Simulation summary

Compound & Functional & Remark & Interface separation energy [J/m2] \\
\hline
hexagonal NbN(10-10) on a MgSe(100) substrate & r²SCAN+rVV10 & this method failed a lab check: work of separation & 0.356 \\